Relaxed structures from a DFT study of P on B's site at the As core of the 90° Shockley partial in BAs (F-43m)

They can include metastable forms and reference structures, such as a clean host or a free molecule. Learned potentials proposed many of the starting structures, and made any amorphous part.

The defect in the dipole's cell (As288B287P, charge +2), relaxed in r2SCAN:
576
Lattice="16.5858 -16.6472 0.0114 18.557 16.6472 -0.0169 0 0 13.5337" pbc="T T T"
As 17.333 -14.204 0.022
B 19.244 -13.496 0.022
As 13.295 -11.439 0.015
As 19.157 -11.426 0.016
B 15.246 -10.737 0.017
B 21.073 -10.707 0.011
As 9.291 -8.669 0.014
As 15.208 -8.656 0.013
As 21.042 -8.654 0.008
B 17.166 -7.969 0.012
As 17.18 -5.894 0.012
As 22.987 -5.922 0.003
B 24.933 -5.267 0.02
B 7.261 -5.164 0.008
B 13.267 -5.176 0.007
B 19.144 -5.21 0.008
As 24.967 -3.217 0.029
As 7.191 -3.073 0.002
As 13.339 -3.09 0.008
As 19.219 -3.138 0.008
B 21.193 -2.462 0.001
B 3.215 -2.427 0.023
B 15.352 -2.421 0.008
As 15.559 -0.347 0.021
B 17.545 0.341 0
B 0.988 0.355 0.032
As 17.75 2.415 0.002
As 30.011 2.378 0.014
As 6.492 2.487 0.005
As 12.057 2.552 0.023
B 25.892 3.031 0.025
B 31.949 3.132 0.01
B 13.993 3.179 0.007
As 25.866 5.149 0.005
As 14.07 5.228 0.008
As 19.873 5.206 0.006
B 16.013 5.906 0.004
B 27.858 5.855 0.003
As 10.251 7.974 -0.007
As 16.047 7.966 0.006
As 21.9 7.996 -0.003
B 12.189 8.636 0.015
B 17.987 8.665 0.001
B 23.879 8.668 0.004
As 12.182 10.675 0.031
As 17.973 10.736 0
As 23.861 10.764 0.001
B 14.103 11.374 -0.004
B 19.91 11.437 -0.001
As 19.837 13.513 0
B 15.942 14.18 -0.007
B 26.906 -2.586 0.106
As 2.99 -0.337 0.064
B 6.742 0.393 0.077
B 11.602 0.569 0.296
As 27.218 -0.592 0.404
B 9.95 0.564 0.992
As 29.497 -0.555 1.547
As 9.325 2.539 1.525
B 10.287 -5.12 1.649
As 10.305 -3.003 1.589
B 7.364 5.964 1.642
As 14.416 -14.213 1.71
B 16.341 -13.5 1.713
As 16.243 -11.428 1.708
As 22.042 -11.4 1.692
B 12.269 -10.778 1.707
B 18.178 -10.732 1.706
As 12.243 -8.668 1.699
As 18.141 -8.662 1.703
As 23.933 -8.654 1.678
B 14.218 -7.969 1.706
B 20.082 -7.967 1.701
B 25.875 -8.008 1.695
B 8.31 -7.948 1.709
As 25.875 -5.98 1.705
As 14.23 -5.877 1.706
As 20.096 -5.904 1.7
As 8.296 -5.826 1.696
B 16.213 -5.201 1.705
B 22.045 -5.227 1.697
As 22.11 -3.161 1.698
As 4.244 -3.098 1.717
As 16.284 -3.124 1.708
B 29.703 -2.582 1.696
B 24.062 -2.504 1.714
B 6.2 -2.363 1.729
B 12.387 -2.355 1.682
B 18.274 -2.448 1.701
As 18.441 -0.381 1.693
As 24.246 -0.42 1.682
B 20.448 0.281 1.668
B 33.234 0.349 1.684
B 14.689 0.363 1.726
As 20.503 2.338 1.69
As 14.883 2.439 1.703
As 3.643 2.454 1.707
B 28.897 2.991 1.703
B 16.844 3.13 1.702
P 22.773 3.068 1.691
B 5.519 3.193 1.687
B 11.175 3.305 1.684
As 28.841 5.126 1.695
As 16.952 5.201 1.698
As 11.201 5.308 1.692
As 22.873 5.384 1.697
B 13.138 5.936 1.698
B 18.914 5.9 1.697
B 24.912 5.868 1.717
As 13.156 7.971 1.705
As 18.958 7.977 1.696
As 24.892 7.993 1.702
B 15.086 8.658 1.697
B 20.915 8.674 1.696
As 15.071 10.712 1.697
As 20.907 10.758 1.694
B 16.991 11.421 1.692
B 22.863 11.462 1.695
As 16.92 13.488 1.686
B 18.829 14.202 1.69
As 18.62 16.292 1.697
B 27.804 -5.323 1.754
As 27.802 -3.296 1.796
As 12.723 -0.285 1.768
B 3.965 0.376 1.768
As 26.766 2.306 1.777
As 6.033 -0.265 1.867
B 26.2 0.279 1.934
As 9.844 -0.237 3.027
B 8.349 3.275 3.248
B 9.406 -2.298 3.29
As 32.284 -0.384 3.343
B 30.241 0.311 3.317
As 8.33 5.297 3.313
As 17.337 -14.203 3.404
B 19.246 -13.492 3.406
As 13.29 -11.446 3.397
As 19.155 -11.427 3.398
B 15.244 -10.742 3.397
B 21.075 -10.724 3.391
As 9.289 -8.673 3.4
As 15.208 -8.661 3.396
As 21.04 -8.669 3.39
B 17.166 -7.972 3.394
B 22.971 -7.986 3.376
B 11.259 -7.949 3.387
As 17.181 -5.898 3.394
As 22.973 -5.948 3.386
As 11.26 -5.831 3.369
B 24.915 -5.324 3.39
B 13.256 -5.161 3.398
B 19.143 -5.211 3.392
B 7.313 -5.104 3.399
As 24.931 -3.307 3.397
As 30.642 -3.209 3.408
As 13.307 -3.066 3.408
As 19.217 -3.141 3.392
As 7.298 -2.968 3.393
B 21.183 -2.46 3.387
B 3.197 -2.431 3.401
B 15.337 -2.413 3.405
As 21.336 -0.384 3.382
As 2.972 -0.34 3.415
As 15.539 -0.341 3.442
B 17.549 0.342 3.415
B 23.299 0.259 3.354
B 0.996 0.358 3.391
B 11.787 0.395 3.443
As 17.754 2.417 3.401
As 29.98 2.385 3.378
As 12.019 2.48 3.372
As 6.469 2.556 3.393
B 13.968 3.143 3.393
B 19.75 3.129 3.422
B 31.937 3.121 3.378
As 25.861 5.144 3.446
As 14.057 5.209 3.389
As 19.877 5.208 3.387
B 27.858 5.848 3.396
B 16.005 5.894 3.39
B 21.859 5.908 3.422
B 10.249 5.967 3.376
As 10.251 7.99 3.388
As 16.042 7.958 3.388
As 21.909 8.006 3.394
B 12.193 8.637 3.401
B 17.983 8.659 3.389
B 23.894 8.687 3.395
As 12.189 10.668 3.421
As 17.969 10.731 3.385
As 23.888 10.798 3.385
B 14.101 11.383 3.396
B 19.905 11.432 3.385
As 19.828 13.506 3.38
B 15.94 14.181 3.376
B 26.828 -2.599 3.505
B 25.886 3.025 3.491
As 23.817 2.289 3.582
B 6.924 0.561 3.693
As 26.526 -0.597 3.806
B 8.568 0.555 4.402
As 24.234 -0.59 4.947
As 9.186 2.52 4.927
As 10.291 -3.005 5.041
B 33.223 0.347 5.047
B 7.372 5.952 5.03
As 14.401 -14.216 5.089
B 16.333 -13.506 5.094
As 16.238 -11.433 5.092
As 22.039 -11.392 5.091
B 12.292 -10.744 5.089
B 18.174 -10.737 5.09
As 12.259 -8.651 5.08
As 18.136 -8.668 5.088
As 23.937 -8.656 5.065
B 8.295 -7.961 5.092
B 14.227 -7.959 5.086
B 20.076 -7.977 5.082
B 25.873 -7.991 5.087
As 25.874 -5.961 5.096
As 14.24 -5.874 5.084
As 20.086 -5.918 5.084
As 8.293 -5.839 5.087
B 27.808 -5.308 5.123
B 16.221 -5.197 5.085
B 22.03 -5.25 5.077
B 10.278 -5.123 5.067
As 22.078 -3.202 5.08
As 4.224 -3.117 5.085
As 16.301 -3.122 5.087
B 24.022 -2.597 5.077
B 29.662 -2.507 5.087
B 6.159 -2.367 5.082
B 18.289 -2.433 5.084
B 12.337 -2.349 5.121
As 18.482 -0.359 5.096
As 29.487 -0.413 5.056
B 20.462 0.339 5.079
B 3.845 0.372 5.12
B 14.57 0.369 5.148
As 14.87 2.438 5.093
As 20.716 2.408 5.094
As 3.639 2.46 5.088
B 16.841 3.126 5.095
B 22.729 3.111 5.123
B 28.976 3.094 5.099
B 5.523 3.212 5.09
B 11.124 3.176 5.059
As 11.173 5.234 5.063
As 16.953 5.2 5.083
As 22.854 5.193 5.096
As 28.891 5.181 5.086
B 13.117 5.901 5.082
B 18.918 5.894 5.086
B 24.853 5.867 5.107
As 13.144 7.95 5.088
As 18.958 7.97 5.08
As 24.876 7.975 5.09
B 15.081 8.64 5.08
B 20.913 8.668 5.089
As 15.072 10.694 5.078
As 20.903 10.75 5.077
B 16.99 11.419 5.076
B 22.855 11.449 5.077
As 16.924 13.491 5.07
B 18.836 14.202 5.072
As 18.633 16.293 5.06
As 27.8 -3.277 5.159
As 5.798 -0.286 5.173
As 12.492 -0.261 5.242
As 27.017 2.349 5.183
B 27.537 0.303 5.325
As 8.675 -0.267 6.405
B 9.136 -2.328 6.665
As 21.422 -0.387 6.734
As 32.36 -0.376 6.749
B 23.471 0.297 6.705
B 30.417 0.306 6.718
B 8.346 3.255 6.66
As 8.322 5.281 6.716
As 17.333 -14.204 6.789
B 19.244 -13.496 6.789
As 13.295 -11.439 6.784
As 19.157 -11.426 6.783
B 15.246 -10.737 6.785
B 21.073 -10.707 6.777
As 9.287 -8.673 6.784
As 15.208 -8.656 6.78
As 21.043 -8.654 6.775
B 11.262 -7.96 6.768
B 17.166 -7.968 6.78
B 22.979 -7.969 6.76
As 11.274 -5.853 6.751
As 17.18 -5.893 6.78
As 22.987 -5.923 6.771
B 24.933 -5.269 6.787
B 7.258 -5.167 6.777
B 13.267 -5.175 6.775
B 19.144 -5.208 6.776
As 24.967 -3.22 6.8
As 30.644 -3.225 6.762
As 7.19 -3.075 6.769
As 13.34 -3.089 6.776
As 19.221 -3.135 6.777
B 21.193 -2.456 6.769
B 3.214 -2.427 6.791
B 15.354 -2.418 6.777
As 2.99 -0.337 6.831
As 15.566 -0.343 6.791
B 17.551 0.349 6.774
B 0.987 0.356 6.799
B 6.742 0.393 6.844
As 17.781 2.421 6.779
As 23.758 2.366 6.768
As 30.011 2.378 6.786
As 6.492 2.486 6.772
As 12.058 2.552 6.791
B 25.832 3.021 6.806
B 19.77 3.123 6.778
B 31.949 3.131 6.777
B 13.994 3.179 6.779
As 25.856 5.139 6.787
As 14.071 5.228 6.776
As 19.883 5.197 6.775
B 10.248 5.945 6.752
B 16.013 5.907 6.775
B 21.864 5.883 6.781
B 27.848 5.852 6.772
As 10.25 7.974 6.76
As 16.047 7.966 6.773
As 21.904 7.97 6.776
B 12.188 8.636 6.781
B 17.987 8.664 6.771
B 23.874 8.661 6.779
As 12.182 10.675 6.798
As 17.973 10.735 6.768
As 23.859 10.758 6.771
B 14.103 11.374 6.763
B 19.91 11.437 6.77
As 19.837 13.513 6.768
B 15.942 14.18 6.76
B 26.906 -2.586 6.873
B 11.602 0.569 7.064
As 27.215 -0.592 7.174
B 9.949 0.564 7.759
As 29.495 -0.556 8.313
As 9.325 2.539 8.292
As 23.932 -8.654 8.445
B 10.284 -5.122 8.415
As 10.304 -3.005 8.356
B 12.386 -2.354 8.449
As 24.238 -0.418 8.448
B 20.475 0.339 8.435
B 7.364 5.964 8.409
As 14.417 -14.212 8.477
B 16.342 -13.499 8.48
As 16.243 -11.428 8.475
As 22.042 -11.4 8.459
B 12.265 -10.779 8.474
B 18.178 -10.732 8.473
As 12.242 -8.668 8.466
As 18.141 -8.662 8.47
B 8.294 -7.958 8.476
B 14.217 -7.968 8.473
B 20.082 -7.966 8.467
B 25.875 -8.009 8.462
As 25.875 -5.982 8.472
As 14.232 -5.875 8.473
As 20.096 -5.903 8.467
As 8.293 -5.834 8.463
B 27.804 -5.323 8.521
B 16.215 -5.197 8.472
B 22.045 -5.225 8.463
As 22.111 -3.159 8.465
As 4.244 -3.099 8.484
As 16.292 -3.117 8.475
B 29.703 -2.582 8.463
B 24.063 -2.501 8.481
B 6.2 -2.364 8.496
B 18.282 -2.431 8.467
As 18.474 -0.358 8.459
As 12.725 -0.284 8.535
B 33.234 0.349 8.451
B 3.965 0.376 8.535
B 14.69 0.364 8.493
As 26.748 2.312 8.542
As 14.892 2.439 8.47
As 20.734 2.408 8.457
As 3.643 2.454 8.473
B 28.885 2.988 8.47
B 16.854 3.129 8.469
B 22.765 3.084 8.459
B 5.519 3.193 8.454
B 11.175 3.306 8.451
As 28.836 5.124 8.462
As 16.958 5.2 8.465
As 22.858 5.174 8.464
As 11.201 5.308 8.459
B 24.86 5.84 8.483
B 13.138 5.936 8.465
B 18.919 5.896 8.464
As 13.156 7.972 8.472
As 18.961 7.972 8.463
As 24.88 7.961 8.469
B 15.085 8.658 8.464
B 20.918 8.668 8.463
As 15.071 10.713 8.464
As 20.908 10.752 8.461
B 16.991 11.421 8.459
B 22.862 11.46 8.462
As 16.92 13.488 8.453
B 18.829 14.202 8.457
As 18.619 16.292 8.464
As 27.802 -3.297 8.563
As 6.033 -0.266 8.634
B 26.194 0.282 8.7
As 9.844 -0.238 9.793
B 8.349 3.276 10.014
B 22.971 -7.986 10.143
As 11.26 -5.832 10.135
B 9.405 -2.298 10.056
As 21.345 -0.379 10.135
As 32.283 -0.384 10.109
B 23.297 0.297 10.107
B 30.24 0.311 10.083
As 29.98 2.386 10.14
As 12.02 2.48 10.138
B 19.779 3.12 10.147
B 31.937 3.121 10.143
As 8.33 5.297 10.08
B 21.871 5.886 10.149
B 10.249 5.967 10.143
As 21.913 7.98 10.149
As 23.887 10.791 10.15
B 19.904 11.432 10.148
As 19.828 13.506 10.146
B 15.939 14.181 10.143
As 17.337 -14.203 10.171
B 19.246 -13.492 10.173
As 13.29 -11.446 10.163
As 19.156 -11.427 10.165
B 15.244 -10.742 10.164
B 21.075 -10.723 10.158
As 9.285 -8.677 10.164
As 15.208 -8.661 10.162
As 21.04 -8.669 10.156
B 17.166 -7.971 10.161
B 11.256 -7.95 10.153
As 17.181 -5.896 10.16
As 22.973 -5.948 10.153
B 24.915 -5.325 10.157
B 13.255 -5.16 10.165
B 19.143 -5.208 10.158
B 7.31 -5.106 10.164
As 24.931 -3.308 10.161
As 30.642 -3.209 10.174
As 13.308 -3.065 10.173
As 19.22 -3.137 10.155
As 7.298 -2.97 10.159
B 21.183 -2.453 10.152
B 3.197 -2.431 10.167
B 15.339 -2.41 10.171
As 2.972 -0.34 10.182
As 15.547 -0.337 10.206
B 0.996 0.358 10.158
B 11.786 0.395 10.209
B 17.556 0.35 10.174
As 17.787 2.422 10.157
As 23.719 2.356 10.158
As 6.469 2.556 10.16
B 25.823 3.015 10.239
B 13.968 3.144 10.156
As 25.851 5.134 10.196
As 14.058 5.209 10.155
As 19.888 5.198 10.151
B 27.848 5.844 10.161
B 16.006 5.894 10.154
As 10.251 7.99 10.155
As 16.042 7.958 10.154
B 12.192 8.637 10.168
B 17.983 8.659 10.152
B 23.89 8.68 10.154
As 12.188 10.668 10.188
As 17.97 10.73 10.15
B 14.1 11.383 10.162
B 26.828 -2.6 10.271
B 6.924 0.561 10.46
As 26.527 -0.597 10.567
B 8.568 0.555 11.168
As 24.23 -0.59 11.677
As 9.186 2.52 11.693
As 12.259 -8.651 11.845
As 23.937 -8.656 11.832
B 20.076 -7.977 11.849
As 14.24 -5.874 11.85
As 20.086 -5.918 11.849
B 22.03 -5.25 11.844
B 10.278 -5.123 11.832
As 22.078 -3.202 11.842
As 10.291 -3.005 11.806
B 24.021 -2.595 11.838
B 6.159 -2.367 11.848
B 18.289 -2.433 11.848
As 29.487 -0.413 11.822
B 20.462 0.338 11.833
B 33.223 0.347 11.814
As 20.717 2.407 11.839
B 16.841 3.126 11.837
B 22.73 3.109 11.812
B 11.124 3.176 11.825
As 11.173 5.234 11.83
As 16.953 5.2 11.846
As 22.854 5.193 11.839
As 28.891 5.18 11.846
B 13.117 5.901 11.847
B 18.918 5.894 11.839
B 7.372 5.952 11.797
As 18.958 7.971 11.843
As 24.876 7.975 11.849
B 15.081 8.64 11.845
B 20.913 8.668 11.834
As 15.072 10.694 11.844
As 20.903 10.75 11.839
B 16.99 11.419 11.841
B 22.855 11.449 11.839
As 16.924 13.491 11.837
B 18.836 14.202 11.838
As 18.633 16.293 11.827
As 14.401 -14.216 11.855
B 16.333 -13.506 11.861
As 16.238 -11.433 11.858
As 22.039 -11.391 11.858
B 12.292 -10.744 11.855
B 18.174 -10.737 11.857
As 18.136 -8.668 11.854
B 8.295 -7.961 11.856
B 14.227 -7.959 11.852
B 25.873 -7.991 11.855
As 25.874 -5.961 11.863
As 8.293 -5.839 11.851
B 27.808 -5.308 11.89
B 16.221 -5.197 11.851
As 27.8 -3.277 11.925
As 4.224 -3.117 11.851
As 16.301 -3.122 11.852
B 29.662 -2.507 11.854
B 12.337 -2.349 11.886
As 18.482 -0.359 11.855
As 5.798 -0.286 11.939
B 3.845 0.372 11.887
B 14.571 0.369 11.909
As 27.019 2.348 11.913
As 14.87 2.438 11.856
As 3.639 2.46 11.855
B 28.978 3.094 11.858
B 5.523 3.212 11.857
B 24.853 5.867 11.861
As 13.144 7.95 11.855
As 12.492 -0.261 12.007
B 27.535 0.303 12.088
As 8.675 -0.266 13.172
As 23.861 2.299 13.341
B 9.137 -2.327 13.431
B 8.346 3.255 13.427
B 11.265 -7.959 13.534
B 22.979 -7.969 13.527
As 11.274 -5.852 13.517
As 30.644 -3.225 13.529
As 21.414 -0.392 13.488
As 32.36 -0.376 13.516
B 23.478 0.253 13.454
B 30.417 0.306 13.484
B 19.743 3.131 13.503
As 8.322 5.281 13.483
B 10.248 5.945 13.518
B 21.852 5.905 13.508
